DFT results

In₁₆O₁₇ in Cm, monoclinic, (010)-oriented surface; DFT-r2SCAN; surface energy: 1.55 J/m2
kesterite SnFeAg₂S₄, (100)-oriented surface; DFT-r2SCAN; surface energy: 0.63 J/m2
ZnMo2O4 in Fd-3m, (211) surface; r²SCAN+U (remark: may be polar); surface energy: 1.80 J/m2
LiBO₂ in C2/m, monoclinic, (31-1)-oriented surface; DFT-r2SCAN; surface energy: 0.32 J/m2
Al₄Mn₃Ge₂ in Fdd2, orthorhombic, (101)-oriented surface; DFT-r2SCAN; surface energy: 1.13 J/m2
AgGa3 in Pm-3m, (211) surface; r²SCAN+rVV10; surface energy: 0.59 J/m2
CoFeGe₂ in P2₁, monoclinic, (101)-oriented surface; DFT-r2SCAN; surface energy: 1.15 J/m2
AlMnCr₂V in R3m, rhombohedral, (11-26)-oriented surface; DFT-r2SCAN (remark: may be polar); surface energy: 2.44 J/m2
TaCs₃Sb₈ in C2, monoclinic, (11-1)-oriented surface; DFT-r2SCAN; surface energy: 0.10 J/m2
antiperovskite InLa₃O, (111)-oriented surface; DFT-r2SCAN; surface energy: 1.01 J/m2
TaSc₃O₇ in C2/m, monoclinic, (010)-oriented surface; DFT-r2SCAN; surface energy: 1.01 J/m2
AlCuSi₂As₄ in I-4, tetragonal, (103)-oriented surface; DFT-r2SCAN (remark: may be polar); surface energy: 0.89 J/m2